First-principles data

B3LYP-D4/C-PCM with 12 explicit outer waters run on aqueous [Sn(C3H4N2)2(H2O)2]²⁺, seesaw, singlet, ligand bound by 2 ring N, protonated at ring N ×2; ligand, in any protonation state: imidazole finished: mean Sn–N_ring bond distance = 2.259 angstrom, d_avg(Sn–OH₂) = 2.442 angstrom, number of hydrogen bonds donated to outer-sphere water molecules = 6, no. of H-bonds accepted from outer H₂O = 1